monoclinic AgAlCo6Cu6 (Pm, no. 6) | GGA-PBEsol | mean distance from Ag to its 12 nearest neighbours 2.625 Å | mean distance from Al to its 12 nearest neighbours 2.613 Å
orthorhombic Ag5AuCu10 (Immm, no. 71) | r²SCAN | mean distance from Ag to its 12 nearest neighbours 2.695 Å